chalcopyrite Ga0.5Al0.5As | r²SCAN | dimensionless Fröhlich hole–LO-phonon coupling strength 0.23 | electron polaron coupling constant α 0.16